Computed values

compound & space group & method & remark & result \\
\hline
tetragonal Cu1 Ir1 Zn4 & P4/mmm & DFT-r2SCAN & - & crystal density 8.876 g/cm3; average nearest-neighbor distance ⟨d$_{NN}$⟩ 2.500 Å; a-axis length 4.073 Å; c lattice constant 5.835 Å; mean Zn-site bond distance (CN = 4) 2.505 Å \\
hexagonal In1 Sc1 Zr1 & P6$_3$/mmc & DFT-HSE06 & without LO-TO splitting & highest optical phonon frequency at Γ 238 1/cm \\